Computed values

## silicon (111) surface with one Si–H bond per top-layer atom, reaction Si-H* + BCl3 → Si-BCl2* + HCl (ligand exchange on a hydrogen-ended surface), periodic cell with a 1.15 nm² cross section
r2SCAN+rVV10 results
B–Si interatomic distance for the new bond in the product structure: 2.02 Å